r2SCAN+U gives triclinic iron titanium oxide Fe₇Ti₅O₁₈ [P1] a Js of 0.74 T.

DFT (r2SCAN) gives triclinic lithium chromium uranium sulfide Li₃CrU₂S₆ [P1̄] a Js of 0.44 T.

DFT (r2SCAN) predicts that tetragonal rubidium sodium copper fluoride RbNaCu₂F₆ [P4/mmm] has a Js of 0.18 T and a Fermi-level spin polarization of -100 %.

DFT (r2SCAN) predicts that monoclinic nickel platinum germanide Ni₆Pt₂Ge [C2/m] has a Js of 0.41 T and a Fermi-level spin polarization of -57 %.

r2SCAN+rVV10 predicts that monoclinic niobium tungsten selenide Nb₃WSe₈ [Cm] has a Js of 0.044 T and a Fermi-level spin polarization of 90 %.

DFT (r2SCAN) predicts that Na4Mn3CrSe8 [R-3m] has a Js of 0.51 T and a Fermi-level spin polarization of 100 %.

r2SCAN+rVV10 gives triclinic C₃₄H₃₀N₂NiO₁₂ [P1̄] a Js of 0.031 T.

r2SCAN+U gives rhombohedral lithium cadmium cobalt fluoride Li₂CdCoF₆ [R3] a Js of 0.32 T.

DFT (r2SCAN) predicts that rhombohedral Ca-Mg-Ni compound Ca₃MgNi₈ [R3m] has a Js of 0.12 T and a Fermi-level spin polarization of -38 %.

r2SCAN+rVV10 predicts that Tl6ReCl12 [R-3] has a Js of 0.021 T and a Fermi-level spin polarization of 96 %.

r2SCAN+U predicts that triclinic CuMn₅(PO₄)₆ [P1] has a Js of 0.39 T.

r2SCAN+U gives Ce₂Ti₂O₇ pyrochlore a Js of 0.17 T.